DFT results

Compound & Symmetry & System & Theory & Remark & Result \\
\hline
NbW3CrN5 & P3m1 & -1.5% biaxial strain in the (0001) plane & PET-OMat-S (machine-learned potential) & - & cell volume per atom 10.0 Å³/atom \\
In2GeHfO7 & Cm & - & GGA-PBE & - & electron effective mass 0.37 m₀ \\
monoclinic Ge$_7$Si$_5$ & Cm & -3.6% biaxial strain in the (001) plane, other dimensions held & GGA-PBEsol & doubtful & elastic strain energy 37.45 meV per atom \\
Si2CrMo2N5 & R3m & - & GGA-PBE & not the ground state & computed E$_g$ 0.00 eV \\